When orthorhombic tridymite (SiO2) [#20] (biaxial ε_∥ = -2.4%, (100) plane) is calculated with Vashishta (force field), the strain-induced change in total energy is 3.807 meV atom⁻¹ and the average in-plane stress (tensile positive) is -1.819 GPa.